Within r2SCAN, tetragonal UNiGa₅ (P4/mmm) is found to have an ε2^inter(3 eV) of 19 and an ε2^inter(5 eV) of 10.
Within r2SCAN, rhombohedral Hf₂BTe (R-3m) is found to have an ε2^inter(0.5 eV) of 5.7, an ε2^inter(0.75 eV) of 7.1, an ε2^inter(1 eV) of 8.2, an ε2^inter(1.25 eV) of 8.8, an ε2^inter(1.5 eV) of 10 and an ε2^inter(2 eV) of 12.
tetragonal Ca₂PtZn₃Ge₄ (P-4m2) was studied in r2SCAN, where its ε2^inter(3 eV) equals 16 and its ε2^inter(5 eV) equals 8.0.
orthorhombic NiRh₂ (Immm) was studied in r2SCAN, where its ε2^inter(3 eV) equals 17 and its ε2^inter(5 eV) equals 4.9.
hexagonal YNi₃Ga₂ (P-62m) was studied in r2SCAN, where its ε2^inter(0.5 eV) equals 114, its ε2^inter(0.75 eV) equals 57, its ε2^inter(1 eV) equals 30, its ε2^inter(1.25 eV) equals 23, its ε2^inter(1.5 eV) equals 19 and its ε2^inter(2 eV) equals 17.
Within r2SCAN, MnRhPtGa (I-4m2) is found to have an ε2^inter(0.5 eV) of 7.5, an ε2^inter(0.75 eV) of 16, an ε2^inter(1 eV) of 45, an ε2^inter(1.25 eV) of 46, an ε2^inter(1.5 eV) of 37 and an ε2^inter(2 eV) of 28.
PtAu8Zn2 (C2/m) was studied in r2SCAN, where its ε2^inter(0.5 eV) equals 67, its ε2^inter(0.75 eV) equals 35, its ε2^inter(1 eV) equals 22, its ε2^inter(1.25 eV) equals 13, its ε2^inter(1.5 eV) equals 9.4 and its ε2^inter(2 eV) equals 9.3.
MoRh5Pt6 (Immm) was studied in r2SCAN, where its ε2^inter(3 eV) equals 16 and its ε2^inter(5 eV) equals 5.1.
Sr4Mg3Ir2 (C2/m) was studied in r2SCAN, where its ε2^inter(3 eV) equals 7.6 and its ε2^inter(5 eV) equals 3.1.
Within r2SCAN, cubic MgRuPtGa (F-43m) is found to have an ε2^inter(3 eV) of 9.0 and an ε2^inter(5 eV) of 6.5.
Within r2SCAN, La5Ni2As (I4/mcm) is found to have an ε2^inter(3 eV) of 11 and an ε2^inter(5 eV) of 6.4.
Within r2SCAN+rVV10, rhombohedral Sb₁₆S₃ (R-3m) is found to have an ε2^inter(0.5 eV) of 47, an ε2^inter(0.75 eV) of 34, an ε2^inter(1 eV) of 34, an ε2^inter(1.25 eV) of 41, an ε2^inter(1.5 eV) of 43 and an ε2^inter(2 eV) of 38.
monoclinic YAgCuTe₃ (P2₁/m) was studied in r2SCAN+rVV10, where its ε2^inter(0.5 eV) equals 30, its ε2^inter(0.75 eV) equals 12, its ε2^inter(1 eV) equals 8.7, its ε2^inter(1.25 eV) equals 4.7, its ε2^inter(1.5 eV) equals 3.6 and its ε2^inter(2 eV) equals 6.0.
trigonal ordered Ba₀.₅Ca₀.₅GaAl (P-3m1) was studied in r2SCAN, where its ε2^inter(0.5 eV) equals 42, its ε2^inter(0.75 eV) equals 20, its ε2^inter(1 eV) equals 17, its ε2^inter(1.25 eV) equals 21, its ε2^inter(1.5 eV) equals 20 and its ε2^inter(2 eV) equals 11.
monoclinic Li₆Au₅Zn (C2/m) was studied in r2SCAN, where its ε2^inter(3 eV) equals 5.1 and its ε2^inter(5 eV) equals 2.9.
Within r2SCAN, orthorhombic ScCuP₂ (Fmm2) is found to have an ε2^inter(0.5 eV) of 13, an ε2^inter(0.75 eV) of 19, an ε2^inter(1 eV) of 18, an ε2^inter(1.25 eV) of 21, an ε2^inter(1.5 eV) of 19 and an ε2^inter(2 eV) of 21.